First-principles data

DFT-r2SCAN gives the (210) surface of Ti6AlSb (space group Pm-3) a work function of 3.9 eV.
DFT-r2SCAN gives the (111) Y6RhAg5 surface (space group Cmmm) a work function of 3.1 eV.
r²SCAN+rVV10 gives the (001) As3Se4 surface (space group C2/m) a work function of 4.7 eV.
DFT-r2SCAN gives the (112) MnIr4Ga3 surface (space group Pmmm) a work function of 5.0 eV.